We ran r²SCAN+rVV10 on monoclinic (P21/c) ZrO2 with Mg on 3.12% of the cation sites and compensating vacancies on 1.56% of the O sites (clamped to the polar phase's (001) plane at 0% biaxial strain, in its own lowest orientation, one quasi-random Zr31MgO63 cell) and found that its mass density is 5.760 g cm⁻³ and its effective polar phonon frequency ω$_{eff}$ is 351 1/cm.